Calculated properties

## bulk LaCl3 (P63/m), etch reaction LaCl3(s) + Htfac(g) → LaCl2(tfac)(g) + HCl(g) (tfac = trifluoroacetylacetonate)
ωB97M-V//r2SCAN+rVV10 results
remark: only r2SCAN+rVV10 has a lab check's verdict
overall reaction energy per atom removed: 3.12 eV

## five-coordinate site of CrF₃(01-12), reaction Cr* + 3 F* + 3 HCl(g) → Cr vacancy + CrCl3(g) + 3 HF(g) at a top Cr atom (originally bonded to 5 F), surface unit cell of 1.27 nm²
RPBE//r2SCAN+rVV10 results
remark: r2SCAN+rVV10 missed its lab check on which materials etch; includes a rearrangement of the surface
overall reaction energy per atom removed: 2.90 eV

## bulk crystalline PdCl₂ (Pnnm), etch reaction PdCl2(s) + CF3COOH(g) → PdCl(CF3COO)(g) + HCl(g)
rev-vdW-DF2//r2SCAN+rVV10 results
remark: only r2SCAN+rVV10 has a lab check's verdict
overall reaction energy per atom removed: 2.82 eV

## CoCl₂(10-14) plus one CoCl₂ unit, reaction Co* + 2 Cl* + C2H6(g) → CoCl(C2H5)(g) + HCl(g) at the added Co atom (originally bonded to 4 Cl), surface unit cell of 1.49 nm²
rev-vdW-DF2//r2SCAN+rVV10 results
remark: r2SCAN+rVV10 missed its lab check on which materials etch; another spin state is close in energy; its electronic state is in doubt
overall reaction energy per atom removed: 3.12 eV

## ZnCl₂(100) (δ polymorph), reaction Zn* + 2 Cl* + HI(g) → Zn vacancy + ZnClI(g) + HCl(g) at a top Zn atom (originally bonded to 4 Cl), surface unit cell of 1.82 nm²
ωB97M-V//r2SCAN+rVV10 results
remark: r2SCAN+rVV10 missed its lab check on which materials etch
overall reaction energy per atom removed: 2.26 eV

## HfF₄(100) plus one HfF₄ unit, reaction Hf* + 4 F* + Ga(NMe2)3(g) → HfF3(NMe2)(g) + GaF(NMe2)2(g) at the added Hf atom (originally bonded to 6 F), surface unit cell of 1.52 nm²
rev-vdW-DF2//r2SCAN+rVV10 results
remark: r2SCAN+rVV10 missed its lab check on which materials etch
overall reaction energy per atom removed: 1.75 eV

## β-ZrF₄(100) bearing one additional ZrF₄ unit, reaction Zr* + 4 F* + 2 Htfac(g) → ZrF2(tfac)2(g) + 2 HF(g) (tfac = trifluoroacetylacetonate) at the added Zr atom (originally bonded to 6 F), surface unit cell of 1.54 nm²
RPBE//r2SCAN+rVV10 results
remark: r2SCAN+rVV10 missed its lab check on which materials etch
overall reaction energy per atom removed: 0.23 eV

## (01-12) surface of α-AlF₃ at its hexacoordinate site, reaction Al* + 3 F* + 3 HCOOH(g) → Al vacancy + Al(HCOO)3(g) + 3 HF(g) at a top Al atom (originally bonded to 6 F), surface unit cell of 1.92 nm²
r2SCAN+rVV10 results
remark: this method missed its lab check on which materials etch
overall reaction energy per atom removed: 5.55 eV

## YF₃(010) surface, reaction Y* + 3 F* + 3 HI(g) → Y vacancy + YI3(g) + 3 HF(g) at a top Y atom (originally bonded to 8 F), surface unit cell of 1.66 nm²
r2SCAN+rVV10 results
remark: this method missed its lab check on which materials etch
overall reaction energy per atom removed: 6.82 eV

## bulk HfF4 (C2/c), etch reaction HfF4(s) + 3 NH3(g) → HfF(NH2)3(g) + 3 HF(g)
RPBE//r2SCAN+rVV10 results
remark: only r2SCAN+rVV10 has a lab check's verdict
overall reaction energy per atom removed: 4.15 eV

## fluorinated anatase TiO₂(101) at 10.3 F/nm², reaction Ti* + 4 F* + 4 SiH4(g) → Ti vacancy + TiH4(g) + 4 SiH3F(g) at a top Ti atom (originally bonded to 4 O and 2 F), surface unit cell of 1.16 nm²
rev-vdW-DF2//r2SCAN+rVV10 results
remark: r2SCAN+rVV10 missed its lab check on which materials etch
overall reaction energy per atom removed: 7.63 eV

## bixbyite-structure Y₂O₃(111) fluorinated to 3.1 F per nm², reaction Y* + 3 F* + 2 HCOOH(g) → Y vacancy + YF(HCOO)2(g) + 2 HF(g) at a top Y atom (originally bonded to 3 O and 3 F), surface unit cell of 1.94 nm²
rev-vdW-DF2//r2SCAN+rVV10 results
remark: r2SCAN+rVV10 missed its lab check on which materials etch
overall reaction energy per atom removed: 7.38 eV

## bulk SrF2 (Fm-3m), etch reaction SrF2(s) + HI(g) → SrFI(g) + HF(g)
rev-vdW-DF2//r2SCAN+rVV10 results
remark: only r2SCAN+rVV10 has a lab check's verdict
overall reaction energy per atom removed: 3.88 eV

## bulk crystalline NiO (Fm-3m), etch reaction NiO(s) + 2 HCl(g) + 2 PMe3(g) → NiCl2(PMe3)2(g) + H2O(g)
rev-vdW-DF2//r2SCAN+rVV10 results
remark: only r2SCAN+rVV10 has a lab check's verdict; another spin state is close in energy
overall reaction energy per atom removed: -2.96 eV

## bulk Ga2O3 (C2/m), etch reaction 1/2 Ga2O3(s) + 3 HCl(g) + THF(g) → GaCl3(THF)(g) + 1.5 H2O(g)
HSE06-D3(BJ)//r2SCAN+rVV10 results
remark: only r2SCAN+rVV10 has a lab check's verdict
overall reaction energy per atom removed: -1.29 eV

## bulk SnF4 (I4/mmm), etch reaction SnF4(s) + 3 CH3COOH(g) → SnF(CH3COO)3(g) + 3 HF(g)
ωB97M-V//r2SCAN+rVV10 results
remark: only r2SCAN+rVV10 has a lab check's verdict
overall reaction energy per atom removed: 1.27 eV

## fluorinated (-111) facet of m-ZrO₂ carrying 18.0 F per square nanometre, reaction Zr* + 4 F* + 3 H(Me2amd)(g) → Zr vacancy + ZrF(Me2amd)3(g) + 3 HF(g) (Me2amd = N,N'-dimethylacetamidinate) at a top Zr atom (originally bonded to 6 F; already out on the surface, 6.4 Å from its lattice site), rebuilt surface geometry, in-plane cell area 1.33 nm²
rev-vdW-DF2//r2SCAN+rVV10 results
remark: r2SCAN+rVV10 missed its lab check on which materials etch; the surface has many rebuilt forms, and lower ones may exist; the surface is metastable, as it has a lower form
overall reaction energy per atom removed: 3.49 eV

## bulk crystalline ScF₃ (Pm-3m), etch reaction ScF3(s) + 2 NMe3(g) → ScF3(NMe3)2(g)
rev-vdW-DF2//r2SCAN+rVV10 results
remark: only r2SCAN+rVV10 has a lab check's verdict
overall reaction energy per atom removed: 0.58 eV

## bulk crystalline PbF₂ (Fm-3m), etch reaction PbF2(s) + PMe3(g) → PbF2(PMe3)(g)
RPBE//r2SCAN+rVV10 results
remark: only r2SCAN+rVV10 has a lab check's verdict
overall reaction energy per atom removed: 0.81 eV

## MgF₂(110) surface, reaction Mg* + 2 F* + PEt3(g) → Mg vacancy + MgF2(PEt3)(g) at a top Mg atom (originally bonded to 5 F), surface unit cell of 1.58 nm²
rev-vdW-DF2//r2SCAN+rVV10 results
remark: not checked against measurements
overall reaction energy per atom removed: 4.32 eV

## five-coordinate site of GaF₃(01-12), reaction Ga* + 3 F* + SiBr4(g) → Ga vacancy + GaF2Br(g) + SiFBr3(g) at a top Ga atom (originally bonded to 5 F), surface unit cell of 2.01 nm²
ωB97M-V//r2SCAN+rVV10 results
remark: r2SCAN+rVV10 missed its lab check on which materials etch
overall reaction energy per atom removed: 3.44 eV

## bixbyite-structure In₂O₃(111) fluorinated to 3.4 F per nm², reaction In* + 3 F* + 2 N2H4(g) → In vacancy + InF3(N2H4)2(g) at a top In atom (originally bonded to 3 O and 3 F), surface unit cell of 1.78 nm²
rev-vdW-DF2//r2SCAN+rVV10 results
remark: not checked against measurements
overall reaction energy per atom removed: 2.93 eV

## bulk crystalline CaF₂ (Fm-3m), etch reaction CaF2(s) + 2 H(Me2amd)(g) → Ca(Me2amd)2(g) + 2 HF(g) (Me2amd = N,N'-dimethylacetamidinate)
ωB97M-V//r2SCAN+rVV10 results
remark: only r2SCAN+rVV10 has a lab check's verdict
overall reaction energy per atom removed: 5.20 eV

## bulk crystalline LiF (Fm-3m), etch reaction LiF(s) + Htfac(g) → Li(tfac)(g) + HF(g) (tfac = trifluoroacetylacetonate)
HSE06-D3(BJ)//r2SCAN+rVV10 results
remark: only r2SCAN+rVV10 has a lab check's verdict
overall reaction energy per atom removed: 2.20 eV